Calculated properties

amorphous SiO₂ with a surface OH density of 4.1 nm⁻², band of the bend of OH bonded to Si (mixed with the Si-O stretch of OH bonded to Si; the 2nd highest in wavenumber of 3 such; one mode per cell) at the reacting site before the step (O)2Hf(NEtMe)2* + H2O → (O)2Hf(NEtMe)(OH)* + HNEtMe (earlier: Hf(NEtMe)4 binds at O-H and loses NEtMe as HNEtMe, then the grafted group loses NEtMe as HNEtMe to another O-H), cell area 1.5 nm²
functional: rev-vdW-DF2
remark: such values missed their lab check in r2SCAN+rVV10; one small patch, and a learned potential made the glass
ω_harm: 897 1/cm

otherwise H-covered Si(110), band of the Si-H stretch of SiH3 bonded to Si (the higher in wavenumber of 2 such; one mode per cell) at the reacting site after the step SiH3CH3(g) → SiH3* + CH3* (at two bonded surface atoms (bare Si and bare Si)), 1.3 nm² cell
functional: r²SCAN+rVV10
remark: the product may have lower forms
ω_harm: 2240 1/cm
ν_anh (Morse estimate): 2163 1/cm
ω_harm (D in place of H): 1615 1/cm